Simulation summary

DD-r2SCAN run on m-hafnium oxide, Ta interstitial, net magnetization 0 μB (q = +1), 1 μB (q = 0) (remark: a lower electronic state was found; such values missed their lab check) finished: vertical emission energy for recombination of a conduction band electron with the defect in charge state +1 = 0.13 eV, vertical electron photoionization energy of the defect in charge state 0 = 2.36 eV